{"compound": "Cr5P4I4", "space_group": "P3m1", "system": "+2% biaxial strain in the (0001) plane", "method": "PBEsol", "magnetization M [Bohr magnetons per atom]": 0.98}
{"compound": "MnFeCo3Ni3", "space_group": "P-4m2", "system": "-1% biaxial strain in the (001) plane", "method": "r2SCAN", "magnetization M [Bohr magnetons per atom]": 1.74}
{"compound": "La3Ti2AlO9", "space_group": "No. 164", "system": "[0001], [11-20] shear strain component = +1.5%", "method": "PBEsol", "magnetization M [Bohr magnetons per atom]": 0.05}
{"compound": "MoO2", "space_group": "Fm-3m", "system": "on the lattice of RhO2", "method": "PBE", "magnetization M [Bohr magnetons per atom]": 0.67}
{"compound": "ThCr2Si2-type BaCo2As2", "space_group": "No. 139", "method": "LDA", "magnetization M [Bohr magnetons per atom]": 0.00}
{"compound": "MoCrBi4", "space_group": "No. 5", "method": "revTPSS", "magnetization M [Bohr magnetons per atom]": 0.00}
{"compound": "BaMnGe2O7", "space_group": "Cmcm", "method": "PBE+U", "magnetization M [Bohr magnetons per atom]": 0.00}
{"compound": "MnAl2Te4", "space_group": "I-42m", "method": "PBE", "magnetization M [Bohr magnetons per atom]": 0.00}
{"compound": "CuFeSe2", "space_group": "No. 111", "system": "+3% biaxial strain parallel to (001)", "method": "PBEsol", "magnetization M [Bohr magnetons per atom]": 0.00}
{"compound": "MnSe", "space_group": "No. 36", "method": "optB88-vdW+U", "magnetization M [Bohr magnetons per atom]": 0.00}
{"compound": "Fe3Ni3Cd2C2", "space_group": "P4mm", "method": "r2SCAN", "magnetization M [Bohr magnetons per atom]": 0.74}
{"compound": "HfVPtSe6", "space_group": "P3m1", "method": "PBE+D3(BJ)", "magnetization M [Bohr magnetons per atom]": 0.13}
{"compound": "NbVO4", "space_group": "No. 65", "method": "HSE06", "magnetization M [Bohr magnetons per atom]": 0.33}
{"compound": "FeGaO2I2", "system": "sheet", "method": "PBEsol", "magnetization M [Bohr magnetons per atom]": 0.00}
{"compound": "Ba2MnVO6", "space_group": "No. 123", "method": "AM05+U", "magnetization M [Bohr magnetons per atom]": 0.40}
{"compound": "Y2MnIrPb2", "space_group": "No. 115", "method": "PBE", "magnetization M [Bohr magnetons per atom]": 0.65}
{"compound": "Sr3FeIrO6", "space_group": "No. 167", "method": "PBEsol", "magnetization M [Bohr magnetons per atom]": 0.45}
{"compound": "CoAl", "space_group": "No. 164", "method": "PW91", "magnetization M [Bohr magnetons per atom]": 0.00}
{"compound": "MgCuO2", "space_group": "No. 187", "method": "HSEsol", "magnetization M [Bohr magnetons per atom]": 0.25}
{"compound": "MnNi3", "space_group": "No. 47", "method": "PBEsol", "magnetization M [Bohr magnetons per atom]": 1.28, "experiment": "MnNi3 (Cu3Au type, Pm-3m): saturation moment per atom = 1.1 μB (0 K, ordered state)"}
{"compound": "CrFeBSb", "space_group": "Pmn21", "method": "PBE+D2", "magnetization M [Bohr magnetons per atom]": 0.97}
{"compound": "L10 FeNi", "space_group": "P4/mmm", "method": "PBEsol", "magnetization M [Bohr magnetons per atom]": 1.60, "experiment": "Fe0.5Ni0.5 (alloy, Fm-3m): saturation moment per atom = 1.56 μB (single crystal, 300 K, disordered, volume magnetization)"}
{"compound": "W7Co", "space_group": "Im-3m", "method": "LAK", "magnetization M [Bohr magnetons per atom]": 0.30}
{"compound": "Tl2LiFeF6", "space_group": "No. 164", "method": "PBEsol", "magnetization M [Bohr magnetons per atom]": 0.50}
{"compound": "MnCo", "space_group": "No. 187", "system": "constrained to the TiCo lattice", "method": "PBEsol", "magnetization M [Bohr magnetons per atom]": 2.19}
{"compound": "Fe3Pt2Ni3", "space_group": "Pmmm", "system": "+3% shear strain between [100] and [010]", "method": "PBE", "magnetization M [Bohr magnetons per atom]": 1.43}
{"compound": "MoCoNi2", "space_group": "F-43m", "method": "BLYP", "magnetization M [Bohr magnetons per atom]": 0.21}
{"compound": "Bi2RuFeO6", "space_group": "No. 146", "method": "WC", "magnetization M [Bohr magnetons per atom]": 0.39}
{"compound": "VPtSi", "space_group": "No. 216", "method": "vdW-DF2", "magnetization M [Bohr magnetons per atom]": 0.33}
{"compound": "ScBi2FeO6", "space_group": "No. 146", "system": "-1% biaxial strain parallel to (0001)", "method": "PBEsol", "magnetization M [Bohr magnetons per atom]": 0.50}
{"compound": "MnCoAl2", "space_group": "No. 123", "method": "rVV10", "magnetization M [Bohr magnetons per atom]": 0.36}
{"compound": "Fe3Co5", "space_group": "No. 38", "system": "-2.4% biaxial strain parallel to (001)", "method": "PBEsol", "remark": "doubtful", "magnetization M [Bohr magnetons per atom]": 1.80}